Calculations on a Ti3AlN(110)/Sc2Te3(001) junction with r²SCAN+rVV10 yield a shortest distance across of 2.76 Å and an interface dipole of -1.12 eV.
Calculations on a CaS(100)/LiF(100) junction with r²SCAN+rVV10 with HSE06 band edges yield a valence offset (film less substrate) of 5.07 eV and a conduction offset (film less substrate) of -3.38 eV.
Calculations on a cubic HfO2(110)/MgNb2O6(010) junction with r²SCAN+rVV10 yield a work of separation of 2.03 J/m², a shortest distance across of 1.88 Å and an interface dipole of -0.949 eV.
Calculations on monolayer Bi2Se3 on ZrTe2 with r²SCAN+rVV10 with HSE06 band edges (remark: this method failed a lab check: a barrier's change between two contacts, against spectra) yield a hole barrier of 1.27 eV.
With r²SCAN+rVV10 with HSE06 band edges, we obtain for SrCN2(01-12) covered by NbAs2(001) (remark: this method failed a lab check: a barrier's change between two metals on one substrate) an electron barrier of 1.07 eV and a hole barrier of 3.33 eV.
With r²SCAN+rVV10, we obtain for F-43m ScPtSb(110) on P63/mmc MoTe2(0001) a work of separation of 0.607 J/m², a shortest distance across of 2.71 Å and an interface dipole of -0.0681 eV.
With r²SCAN+rVV10, we obtain for an Ag(100)/NaErS2(10-14) junction, coincidence cell 2 a shortest distance across of 2.65 Å and an interface dipole of 0.950 eV.
Calculations on a-HfTiO4 in contact with GaN with r²SCAN with hybrid band edges (remark: a learned potential made the glass) yield a hole barrier of 0.825 eV.
With r²SCAN+rVV10, we obtain for a Ni2Si(101)/CaZn2As2(0001) junction (remark: this method failed a lab check: work of separation) a work of separation of 1.74 J/m².
With r²SCAN+rVV10, we obtain for a LiPd(10-10)/Sn(100) junction, coincidence cell 3 a work of separation of 2.52 J/m², a shortest distance across of 2.62 Å and a contact potential of 0.422 eV.
Calculations on a GaSb(110)/cubic C(110) junction with r²SCAN+rVV10 with HSE06 band edges yield a valence offset (film less substrate) of 0.345 eV and a conduction offset (film less substrate) of -4.35 eV.
Calculations on a Ni2Si/Si(100) stack with r²SCAN with HSE06 band edges (remark: this method failed a lab check: a barrier's change on adding atoms) yield an electron barrier of 0.563 eV and a hole barrier of 0.556 eV. Experiment gives Ni2Si on Si a Schottky barrier for electrons of 0.66 eV (n-type Si, polycrystalline silicide, same on (111) and (100)).